First-principles data

| Formula | Symmetry | experiment | Method | D<sub>calc</sub> [g/cm^3] | Average nearest-neighbor distance [Å] | Cell length a [Å] | Unit cell dimension c [Å] | Mean bond length between the Nb site and its 6 nearest neighbours [Å] |
|---|---|---|---|---|---|---|---|---|
| WC-type niobium nitride | P-6m2 | a = 2.95, c = 2.772 Å (WC type, N-deficient, NbN0.80-NbN0.90); NbN (δ, cubic, Fm-3m): density 8.3 g/cm³ | DFT (PBE) | 8.111 | 2.236 | 2.961 | 2.883 | 2.236 |